Calculated properties

formula & symmetry & theory & energy of mixing from Cd2HgZnTe4 and Cd2HgMgTe4 in the Cm structure [meV/atom] \\
\hline
Cd4Hg2MgZnTe8 & P1 & HSE & 0.563 \\